DFT results

At the r2SCAN+rVV10 level, a surface O atom (bonded to 3 Hf, and to Ta of the adsorbate; 1.2 Å below the adsorbate-free surface's top heavy atom) beside intact adsorbed TaF5 on (-111)-oriented monoclinic HfO<sub>2</sub> after surface hydroxylation (2.3 × 10¹⁴ terminal and 2.3 × 10¹⁴ bridging OH groups/cm²) (surface coverage 0.76 nm⁻²) (remark: partly dissociated, with a bond stretched by over 18%; a bond of the surface opens) shows a shortest O–Hf bond of 2.23 Å, a largest bonded O–Hf distance of 2.35 Å and a bond length between surface O and adsorbate Ta of 2.03 Å.